Formula, Symmetry, Method, r²SCAN energy gap without spin-orbit interaction [eV]
MgTiIr2, Fm-3m, r²SCAN, 0.15